Relaxed structures from a DFT study of interstitial H near the interface of HfO2/SiO2 on Si0.75Ge0.25(001) strained to Si

They can include metastable forms and reference structures, such as a clean host or a free molecule. Learned potentials proposed many of the starting structures, and made any amorphous part.

A periodic cell (Ge44H9Hf66O260Si200, charge +1), relaxed in HSE06:
579
Lattice="10.8885 10.8885 0 -10.8885 10.8885 0 1.0626 -0.3853 38.1647" pbc="T T T"
O -8.043 13.646 0.11
O 2.845 13.648 0.109
O -2.57 8.133 0.159
Si -1.409 9.268 0.212
Si -6.843 14.745 0.235
Si 4.046 14.746 0.234
O -2.569 19.022 0.16
Si -1.408 20.157 0.213
Si 1.597 1.744 0.34
Si 2.002 7.062 0.297
Si -6.819 9.393 0.296
Si 4.072 9.391 0.293
Si 1.597 12.633 0.338
Si 2.001 17.952 0.298
Si -3.681 6.983 0.411
Si -3.679 17.871 0.412
Si -1.752 3.565 0.505
Si -3.393 12.688 0.505
Si 7.496 12.686 0.505
Si -1.752 14.455 0.506
Si 0.25 8.14 1.511
Si 0.25 19.029 1.515
Si 3.064 5.503 1.645
Ge -5.299 8.183 1.643
Ge 5.59 8.183 1.643
Ge -8.063 10.945 1.562
Si -2.378 10.936 1.646
Ge 2.828 10.945 1.556
Si 8.511 10.935 1.648
Si -5.213 13.664 1.628
Si 5.676 13.664 1.626
Si 3.064 16.392 1.644
Ge -2.585 5.386 1.746
Ge -2.584 16.275 1.749
Ge 0.064 2.755 1.775
Ge 0.064 13.644 1.773
Si -6.592 12.26 2.947
Si 4.296 12.26 2.943
Ge 1.552 4.214 3.005
Si -1.074 6.786 2.961
Si -9.374 9.526 2.987
Si 1.517 9.525 2.978
Ge -3.874 9.616 2.981
Ge 7.015 9.615 2.982
Ge 1.55 15.103 3.003
Si -1.074 17.675 2.964
Si -3.978 4.096 3.145
Si -6.556 6.803 3.113
Si 4.333 6.803 3.113
Si -3.977 14.984 3.147
Si -1.123 1.291 3.182
Si -1.124 12.18 3.179
Ge -2.483 8.155 4.347
Si -2.544 2.717 4.429
Si 0.194 5.507 4.442
Si -7.977 8.201 4.376
Si 2.91 8.202 4.372
Si -5.278 10.932 4.385
Si 5.61 10.933 4.383
Ge -7.957 13.623 4.361
Si -2.544 13.604 4.43
Ge 2.932 13.624 4.358
Si 0.196 16.396 4.445
Ge -2.483 19.044 4.352
Si -5.243 5.476 4.522
Si 5.645 5.476 4.524
Si -10.635 10.847 4.487
Si 0.257 10.844 4.476
Si 1.59 1.372 5.812
Si -1.16 4.098 5.783
Si 4.257 4.105 5.788
Si -3.849 6.833 5.826
Si 7.041 6.832 5.828
Si 1.564 6.856 5.751
Si -6.606 9.549 5.773
Si -1.149 9.519 5.772
Si 9.735 9.517 5.782
Si 4.281 9.55 5.769
Si -3.914 12.26 5.755
Si 1.586 12.259 5.804
Si 6.973 12.26 5.754
Si -1.16 14.985 5.784
Si 4.254 14.994 5.786
Si 1.565 17.743 5.755
Ge -2.535 10.89 7.135
Ge 8.346 10.895 7.143
Ge 5.612 13.612 7.147
Si 0.206 2.739 7.164
Si -2.485 5.473 7.175
Ge 2.898 5.482 7.161
Ge 0.178 8.148 7.17
Si -5.232 8.197 7.169
Si 5.654 8.2 7.167
Si -7.922 10.932 7.174
Si 2.963 10.934 7.167
Ge -5.276 13.608 7.151
Si 0.208 13.623 7.162
Si -2.482 16.361 7.178
Ge 2.903 16.369 7.164
Ge 0.184 19.039 7.175
Si -1.15 1.369 8.521
Ge -3.895 4.124 8.546
Si -6.571 6.819 8.542
Si 4.318 6.816 8.535
Ge -9.32 9.57 8.548
Ge 1.56 9.574 8.538
Si -1.157 12.261 8.519
Ge -3.893 15.01 8.548
Si 1.538 4.114 8.554
Si -1.171 6.803 8.598
Si -3.884 9.541 8.563
Si 6.993 9.54 8.571
Si -6.593 12.26 8.591
Si 4.288 12.265 8.584
Si 1.537 14.996 8.551
Si -1.163 17.688 8.598
Si 2.94 2.793 9.898
Si -5.262 5.473 9.949
Si 5.624 5.473 9.947
Si -2.537 8.183 9.943
Ge 2.957 8.178 9.947
Si 8.364 8.193 9.934
Si -5.195 10.918 9.945
Si 0.137 10.891 9.908
Si 5.674 10.931 9.95
Si 11.035 10.896 9.912
Ge 8.362 13.588 9.944
Si 2.947 13.687 9.902
Si 0.192 5.454 9.958
Ge -7.922 8.175 9.957
Ge -2.528 13.586 9.958
Si 0.207 16.337 9.956
Si 1.551 1.397 11.131
Si 1.533 12.293 11.115
Si -1.19 4.111 11.29
Si 4.299 4.111 11.347
Si -3.912 6.834 11.287
Si 1.573 6.813 11.329
Si 6.99 6.837 11.263
Si 4.366 9.537 11.297
Si 9.698 9.545 11.348
Si -6.514 9.56 11.29
Si -1.212 9.56 11.347
Si -1.183 15 11.288
Si 1.564 17.695 11.33
Si -3.881 12.231 11.412
Si 7.009 12.234 11.396
Si 4.306 15.005 11.361
Ge 0.169 2.656 12.547
Ge -7.933 10.994 12.507
Ge 2.935 11.037 12.531
Ge 0.179 13.551 12.563
Ge -2.568 5.473 12.688
Si 2.969 5.525 12.706
Si 0.147 8.171 12.694
Ge 5.711 8.194 12.746
Ge -2.559 16.377 12.679
Si 2.98 16.429 12.711
Si 0.208 19.07 12.679
Ge -5.207 8.192 12.755
Si -2.556 10.853 12.831
Si 8.346 10.867 12.795
Si -5.243 13.62 12.758
Si 5.677 13.629 12.755
Si 1.803 9.413 13.754
Ge 1.561 4.068 13.892
Si -9.246 9.593 13.872
Ge 1.57 14.969 13.894
Si -1.169 6.827 14.098
Si 4.254 6.909 14.149
Si -6.607 12.219 14.076
Si -1.094 12.191 14.067
Si 4.316 12.231 14.076
Si 9.77 12.204 14.067
Si -3.925 15.013 14.121
Si -1.15 17.74 14.069
Si -6.653 6.918 14.195
Si 6.981 14.997 14.166
Ge 7.057 9.521 14.348
Ge -3.865 9.512 14.365
Si 2.636 2.495 15.241
Si 0.021 5.195 15.24
Si 2.662 13.394 15.228
Si 0.01 16.095 15.223
Si 0.545 0.17 15.299
Si -2.189 2.958 15.321
Si -2.22 13.869 15.282
Si -7.639 8.773 15.354
Si 3.331 8.753 15.395
Si -5.842 10.423 15.401
Si 5.091 10.436 15.399
Si -5.053 5.758 15.462
Si 5.846 5.758 15.46
Si -2.647 7.826 15.646
Si 8.26 7.825 15.636
O 1.559 1.373 15.732
O 1.67 12.171 15.658
O -1.082 4.088 15.788
O -1.095 14.977 15.756
O -3.828 6.741 15.909
O 7.061 6.754 15.887
Si 0.194 11.58 15.982
H 0.781 5.811 16.345
H 0.761 16.694 16.343
O 0.459 10.033 16.451
O 3.051 3.292 16.587
O -2.805 13.123 16.611
O 3.044 14.186 16.585
O 8.15 13.078 16.651
O 0.3 21.127 16.698
O 2.573 8.547 16.85
H -5.598 10.853 16.807
H 5.319 10.861 16.808
O 2.471 19.536 16.82
O 5.124 5.392 16.866
O 5.111 16.278 16.871
O -1.982 8.078 17.127
H -0.367 12.285 17.149
O -1.988 18.961 17.125
Si 1.333 9.285 17.624
Si 1.275 20.252 17.679
O 6.449 14.411 18.05
Si 2.57 3.38 18.128
Si -3.061 13.602 18.14
Si 2.572 14.276 18.129
O -4.461 14.411 18.091
O 1.046 3.971 18.225
O -0.862 5.9 18.156
Si 7.841 13.59 18.156
O 1.049 14.871 18.222
O -0.857 16.803 18.159
Si 5.291 4.649 18.288
O 0.354 8.221 18.334
Si 5.304 15.526 18.28
Si -1.091 7.487 18.36
Si -1.1 18.389 18.369
O 0.331 19.139 18.373
O -1.686 3.465 18.631
O -1.689 14.365 18.592
O 1.935 10.289 18.732
O 2.64 12.795 18.739
O 3.794 4.24 18.784
Si -0.406 4.477 18.808
O -8.926 10.271 18.823
O -8.225 12.799 18.76
O 3.812 15.105 18.789
Si -0.411 15.374 18.799
O -3.406 12.356 19.081
O 7.449 12.368 19.11
O -4.943 5.557 19.445
O 5.928 5.577 19.448
Si -8.836 11.642 19.688
Si 2.035 11.627 19.658
O -1.849 7.749 19.787
O -1.877 18.633 19.792
O 0.545 1.249 20.048
O 0.528 12.108 20.028
O -4.244 10.067 20.119
O 6.65 10.061 20.13
O -0.189 4.711 20.375
Si -3.378 11.426 20.395
Si 7.516 11.42 20.406
O -0.202 15.586 20.369
O -1.79 11.125 20.615
O 9.11 11.135 20.602
Si -4.515 5.18 20.965
O 2.897 11.427 20.997
O -7.976 11.456 21.031
Si -4.52 16.073 20.964
Si -0.516 1.018 21.218
O -3.077 4.522 21.242
Si -0.521 11.897 21.215
O -3.083 15.409 21.231
Si -1.697 7.981 21.39
Si -1.702 18.868 21.392
Hf -4.905 8.79 21.452
Hf 5.983 8.788 21.465
O 5.264 15.045 21.587
O -5.63 15.051 21.589
O -4.521 6.653 21.659
O 6.37 6.654 21.665
O 3.226 5.754 21.831
O -0.538 8.94 21.778
O -3.851 12.104 21.772
O 7.051 12.087 21.79
O 3.233 16.641 21.825
O -0.538 19.822 21.774
Hf -1.19 4.451 21.995
O -6.746 8.219 22.031
O 4.138 8.218 22.018
O -0.869 13.287 22.046
Hf -1.199 15.336 21.993
O -0.87 2.403 22.056
O -1.585 6.565 22.226
O -3.047 8.553 22.19
O 7.842 8.553 22.205
O -1.589 17.45 22.227
O 2.84 3.142 22.332
O 1.545 7.703 22.311
O 2.846 14.021 22.306
Si 3.872 15.249 22.346
O 1.548 18.588 22.31
Si 3.87 4.367 22.355
O 0.136 0.268 22.498
Si 3.005 7.186 22.529
O 0.145 11.158 22.493
Si 3.007 18.071 22.529
O -5.482 10.25 22.732
O 5.391 10.255 22.736
Hf -7.765 11.919 22.944
Hf 3.123 11.914 22.914
O 0.376 4.799 23.309
Hf 0.69 9.229 23.296
O 0.374 15.68 23.304
Hf 0.691 20.117 23.293
O -8.302 9.951 23.442
O 2.586 9.955 23.437
Hf -3.324 6.629 23.488
Hf -3.324 17.521 23.492
Hf -4.32 11.734 23.673
Hf 6.565 11.729 23.683
O -6.008 12.82 23.731
O 4.871 12.811 23.726
O 1.569 1.814 23.879
O 1.58 12.7 23.869
O 3.827 4.599 24.008
O -4.431 5.003 23.98
O 3.826 15.476 24
O -4.43 15.894 23.984
Hf -0.465 1.535 24.116
O -2.047 4.859 24.102
Hf -0.46 12.424 24.11
O -2.493 12.865 24.149
O -2.046 15.745 24.102
O 3.34 7.213 24.201
O -5.019 7.601 24.204
O 5.867 7.607 24.202
O 8.393 12.865 24.159
O 3.342 18.091 24.2
Hf 1.831 3.824 24.338
Hf -6.453 9.188 24.286
Hf 4.429 9.195 24.296
Hf 1.831 14.71 24.333
O 0.562 7.822 24.823
O 0.564 18.708 24.82
Hf -0.476 6.026 24.891
O -2.171 7.433 24.941
O -0.254 10.607 24.894
O 10.633 10.604 24.897
Hf -0.474 16.913 24.888
O -2.168 18.322 24.943
O -4.68 10.153 25.047
Hf 5.029 5.913 25.15
O 6.212 10.148 25.051
Hf 5.027 16.795 25.146
O -7.19 11.216 25.222
O 3.702 11.204 25.229
Hf -3.404 14.489 25.174
Hf 7.483 14.489 25.175
O 0.105 3.059 25.419
O 0.108 13.942 25.414
O 1.364 5.477 25.615
O 1.366 16.363 25.609
O -4.323 12.561 25.678
O 6.559 12.56 25.68
Hf -6.361 13.07 25.867
Hf 4.521 13.066 25.861
O 2.703 2.999 26.049
O 2.7 13.887 26.048
O -5.316 14.89 26.088
O 5.568 14.887 26.085
Hf 2.145 7.308 26.174
O -7.191 8.767 26.181
O 3.698 8.765 26.191
Hf 2.146 18.196 26.17
O -4.201 6.258 26.484
O 6.689 6.261 26.485
O 3.743 6.018 26.667
O -2.288 9.758 26.676
O 8.6 9.759 26.68
O 3.743 16.906 26.666
O -1.113 5.988 26.766
O -1.108 16.876 26.764
Hf -2.598 7.572 26.942
Hf 8.293 7.572 26.944
Hf -4.071 10.636 26.91
Hf 6.817 10.634 26.914
O 1.449 0.765 27.019
O 1.271 9.112 27.034
Hf -0.37 10.42 26.951
Hf 10.519 10.419 26.951
O 1.449 11.653 27.019
O 1.272 20 27.032
O -2.916 3.744 27.068
Hf -7.879 10.462 27.069
Hf 3.01 10.461 27.077
O -2.913 14.634 27.067
O -0.968 12.337 27.201
O 9.921 12.336 27.201
Hf 0.927 2.702 27.321
Hf 0.928 13.59 27.321
O -6.204 11.776 27.503
O 4.68 11.782 27.506
O -4.391 8.815 27.719
O 6.498 8.813 27.721
Hf -4.387 4.912 28.056
Hf -4.386 15.799 28.055
O 1.931 6.89 28.227
O -0.924 7.924 28.18
O 1.93 17.777 28.224
O -0.921 18.813 28.179
O -3.637 12.02 28.336
O 7.25 12.02 28.337
O -0.513 3.905 28.36
O -0.511 14.793 28.359
O 2.234 3.774 28.479
Hf -2.025 13.377 28.539
Hf 8.863 13.377 28.538
O 2.235 14.662 28.479
O -5.987 14.559 28.625
O 4.9 14.564 28.628
Hf 3.37 5.458 28.653
O -2.874 6.167 28.704
Hf 3.37 16.347 28.652
O -2.871 17.054 28.702
Hf -0.942 5.848 28.907
Hf -0.938 16.737 28.906
O -5.681 6.391 29.003
O 5.21 6.388 29.004
O -8.123 9.706 29.03
O 2.761 9.707 29.037
O -0.276 10.319 29.029
O 10.614 10.318 29.03
Hf 0.821 8.5 29.137
Hf 0.825 19.389 29.135
Hf -5.301 12.76 29.36
Hf 5.586 12.764 29.358
O 0.912 1.859 29.519
O 0.912 12.747 29.519
Hf -5.126 8.328 29.55
Hf 5.763 8.325 29.552
O -3.599 14.345 29.567
O 7.289 14.345 29.567
O -5.492 10.476 29.806
O 5.396 10.473 29.802
O -7.165 12.387 30.056
O 3.724 12.387 30.058
O 0.166 6.926 30.272
O 0.169 17.816 30.272
Hf 2.348 2.96 30.362
O -1.632 12.747 30.426
O 9.256 12.747 30.426
Hf 2.348 13.848 30.362
O 2.887 5.095 30.535
O -3.515 8.211 30.536
O 7.375 8.209 30.536
O 2.885 15.984 30.535
Hf -7.288 10.356 30.68
Hf 3.605 10.357 30.683
Hf -0.005 11.363 30.742
Hf 10.885 11.363 30.742
O -1.352 4.635 30.916
O -1.351 15.524 30.915
O 0.891 9.347 31.044
O 0.899 20.236 31.043
O -6.481 8.474 31.056
O 4.409 8.473 31.058
O -5.04 13.372 31.403
O 5.849 13.371 31.403
Hf -2.967 14.117 31.557
Hf 7.921 14.116 31.557
O 1.941 0.836 31.761
O 1.059 3.675 31.824
O 1.94 11.724 31.76
O 1.059 14.563 31.825
Si -0.31 4.482 32.129
Si -3.179 8.4 32.101
Si 7.711 8.4 32.101
Si -0.31 15.371 32.129
O 3.506 3.377 32.221
O -3.819 4.91 32.247
O 3.507 14.266 32.22
O -3.818 15.799 32.248
Hf 0.266 7.852 32.301
Hf 0.269 18.742 32.301
O 2.394 7.202 32.42
O -1.722 7.837 32.361
O -1.014 10.978 32.439
O 9.876 10.976 32.438
O 2.395 18.091 32.421
O -1.719 18.726 32.359
O -3.426 9.943 32.487
O 7.463 9.943 32.485
Hf 2.512 5.176 32.616
Hf 2.513 16.065 32.616
Si -6.063 13.477 32.672
Si 4.825 13.476 32.671
O 0.348 5.799 32.775
O -3.078 12.587 32.797
O 7.812 12.586 32.798
O 0.349 16.689 32.774
O -4.385 7.58 32.915
O 6.506 7.58 32.915
O -7.678 9.831 32.859
O 3.209 9.83 32.859
O -6.642 11.999 33.042
O 4.245 11.998 33.039
O 4.73 5.943 33.105
Hf -6.834 7.944 33.12
Hf 4.053 7.942 33.121
Si -2.481 11.127 33.088
Si 8.409 11.126 33.088
Si -8.149 11.352 33.149
Si 2.738 11.351 33.148
O 4.73 16.831 33.104
O -1.116 3.572 33.24
O -1.116 14.462 33.239
Si -4.511 5.931 33.251
Si 6.378 5.932 33.252
O -5.465 14.188 34.012
O 5.424 14.186 34.011
O 0.296 8.7 34.097
O 0.297 19.59 34.097
O 1.918 0.774 34.466
O 1.917 11.663 34.465
O 2.438 5.191 34.578
O 2.439 16.08 34.579
O -3.703 5.835 34.665
O -2.625 10.944 34.712
O 8.263 10.943 34.712
O -3.702 16.723 34.666
Si -0.906 3.418 34.897
Si -0.906 14.307 34.896
O 3.418 7.6 34.979
O 3.419 18.488 34.979
O 0.619 2.871 35.245
O 0.619 13.76 35.244
O -1.263 4.891 35.442
O -1.626 7.447 35.414
O -2.092 13.374 35.434
O 8.798 13.372 35.434
O -1.262 15.781 35.441
O -1.625 18.337 35.415
O 3.484 2.518 35.501
Si -0.131 8.121 35.528
O 3.484 13.406 35.5
Si -5.781 13.664 35.537
Si 5.108 13.663 35.536
Si -0.131 19.01 35.528
Si 1.953 1.941 35.597
Si -2.404 6.045 35.625
Si 2.442 6.439 35.598
Si 1.953 12.83 35.596
Si -2.403 16.935 35.625
Si 2.443 17.328 35.598
Si -3.084 12.116 35.72
Si 7.805 12.114 35.721
O -4.694 12.443 35.668
O 6.195 12.442 35.669
O 0.938 6.968 35.889
O 0.939 17.857 35.889
O -0.077 9.19 36.784
O -5.45 14.651 36.797
O 5.438 14.651 36.796
O -0.075 20.078 36.785
O 1.866 1.243 37.057
O 2.846 5.867 37.07
O -3.022 5.98 37.125
O 1.866 12.132 37.055
O 2.846 16.757 37.071
O -3.02 16.868 37.126
O -2.78 11.657 37.231
O 8.109 11.655 37.231
H -5.107 9.587 37.258
H 5.785 9.581 37.252
H -0.194 3.621 37.355
H -0.196 14.513 37.355
O -6.869 7.913 37.991
O 4.021 7.91 37.99
